Task: estimate the PBEsol on HSE06 geometries result for N on O's site next to N on O's site in anatase TiO2 (space group I41/amd) (charge +1, spin 1/2, about Cs symmetry, nucleus: Ti with 5 O at 1.93 to 2.01 Å and 1 N at 2.05 Å, 2.05 Å from the atom with the most spin) (remark: hardly checked against measurements for such a metal; this charge is never the stable one; much of the isotropic part may be the PAW potential's error; the orbital term is left out, and may be large).
Answer: ⁴⁷Ti isotropic hyperfine coupling constant 8.20 MHz